Crystal	System	Method	Remark	Energy measured from the polar state [meV per 10-atom cell]
CuInP2S6-structured CuInP2S6 in the monolayer limit	polar mode amplitude set to zero at the polar-phase cell parameters, biaxial strain -1%	HSE06 on r2SCAN+rVV10 geometries	not checked against measurements	202.79